Compound; Space group; Case; Functional; Quadrupolar coupling constant C_Q for nitrogen-14 [MHz]; Integrated spin magnetization in the atom's Voronoi volume [electrons]
wurtzite AlN; P63mc; Y on Al's site next to a vacancy of Al, charge -2, spin 1/2, about Cs symmetry, nucleus: N with 3 Al at 1.81 to 2.06 Å and 1 Y at 2.17 Å, 2.91 Å from the atom with the most spin; r2SCAN on HSE06 geometries; -1.09; 0.058